When CuBS2 (I-42d) is calculated with PET-MAD-S 1.6+D3(BJ) (machine-learned potential), the cell volume per atom is 13.9 A^3/atom.
We ran r²SCAN on monoclinic MgZnCd2Te3Se (Cm, No. 8) and found that its calculated density is 5.137 g cm⁻³, its average nearest-neighbor distance is 2.649 angstrom, its lattice parameter a is 14.79 angstrom, its lattice parameter b is 4.461 angstrom, its c is 7.717 angstrom and its conventional unit-cell parameter β is 99.73 deg.
We ran GGA-PBEsol on trigonal Ga6N4PAs (P3m1, No. 156) (remark: without LO-TO splitting) and found that its top zone-centre optical mode is 636 cm-1.
When TaAs (I41md) (+1% uniaxial strain along [001]) is calculated with r2SCAN+SOC, the elastic strain energy is 1.003 meV per atom and the uniaxial stress (+ tensile, − compressive) is 1.875 GPa.
When hexagonal RbY2CsS4 (P-6m2, No. 187) is calculated with DFT-LDA, the cell volume per atom is 26.1 A^3/atom.
We ran GGA-PBEsol on triclinic Cu2InAlSSe3 (P1, No. 1) and found that its CBM effective mass is 0.07 m0.
We ran GGA-PBEsol on orthorhombic Mn2Co3Al (Cmmm, No. 65) and found that its total magnetic moment per atom is 1.34 μB per atom.
We ran GGA-PBEsol on tetragonal CaYZn (I4mm, No. 107) and found that its near-Fermi-level density of states (DOS, window half-width ≈ 0.2 eV) is 1.117 states/eV per atom, its Fermi velocity averaged over the Fermi surface is 2.119 10⁵ m/s, its G_Hill is 22.91 GPa, its Young's modulus E in the Hill approximation is 57.11 GPa, its elastic stiffness constant C11 is 62.46 GPa and its elastic stiffness constant C12 is 26.74 GPa.
We ran HSE on monoclinic SnZrSi2O7 (C2, No. 5) and found that its formation energy is -2.72 eV/atom.
We ran rVV10 on Cu3Ge (Pm-3m) and found that its near-Fermi-level density of states (DOS, window half-width ≈ 0.2 eV) is 0.323 states/eV per atom and its Fermi velocity averaged over the Fermi surface is 9.691 10⁵ m/s.
We ran PET-MAD-S 1.6 (machine-learned potential) on Cu2InBTe3Se (P1) and found that its bulk modulus K is 59 GPa.
When tetragonal MgTaRh2 (P4/mmm, No. 123) is calculated with PET-OMAD-S (machine-learned potential), the bulk modulus K is 136 GPa.